Computed values

Q: What does r²SCAN give for FrCs₃Pt₂H₄ (space group Amm2)?
A: The Cs–neighbour distance averaged over the 5 closest atoms is 3.173 Å.